Computed values

Calculations on Al2CNSc6 in Fm-3m (+1.2% uniaxial strain along [111]) with DFT-PBEsol yield a calculated band gap of 0.00 eV.
As measured, CdO3Sn (perovskite) has a band gap of 3.0 eV. Calculations on CdO3Sn in R3c with QSGW yield a calculated band gap of 3.39 eV.